Computed values

Formula & Symmetry & Case & Method & Density of states within about 0.4 eV of the Fermi level [states/eV per atom] \\
\hline
tetragonal LuYB$_{4}$C$_{4}$ & P4/m, no. 83 & neutral carbon interstitial (C$_{\mathrm{i}}$), supercell size: 40 atoms & DFT (PBEsol) & 0.149 \\